First-principles data

rhombohedral AlInSb2 (R3m, no. 160), Ge_Al defect (site 2 of 2), 1 in 8 by DFT-LDA (remark: doubtful: it includes the strain energy of another functional's geometry) => substitution energy 1.10 eV
tetragonal SnZr2(100) slab (P4/nmm, no. 129), 10.2 Å film by DFT (PBEsol) => specific surface energy 1.90 J/m²
orthorhombic NbZrSb (Pnma, no. 62) by MACE-MPA-0 (machine-learned potential) => isotropic shear modulus μ (Hill approximation) 57.47 GPa, Young's modulus E in the Hill approximation 153.4 GPa, Poisson's ratio from the Hill-averaged bulk and shear moduli 0.335, polycrystalline longitudinal sound velocity 5.342 km/s, shear sound speed (polycrystalline) 2.660 km/s, Debye temperature (elastic) 322.9 K
trigonal Al3B3P4As2 (P3m1, no. 156), neutral V_B defect (next to 4 P), 48-atom cell by HSE06 hybrid DFT => theoretical largest energy gap near the Fermi level 0.273 eV, theoretical HOMO-LUMO energy gap ΔE_HL 0.000 eV
orthorhombic Cu2SiSe3 (Imm2, no. 44), neutral V_Se defect (next to 3 Cu and 1 Si), 30-atom cell, from the pure elements by r2SCAN meta-GGA => defect formation energy 2.18 eV
PdNiCu (I4mm), (110) surface, 7.5 Å film by DFT (PBEsol) => near-Fermi-level density of states (DOS, window half-width ≈ 0.2 eV) 1.488 states/eV per atom, spin polarisation near the Fermi level -67.41 %, maximum spin magnetic moment on a single atom 0.694 Bohr magnetons
monoclinic BiTeSe4 (P2/m, no. 10), 2D sheet, 4 layers by HSE06+D3(BJ) => work function φ 5.93 eV
Li3SbO4 (P2/c), (110) surface, 7.6 Å film by r2SCAN meta-GGA => IP 4.74 eV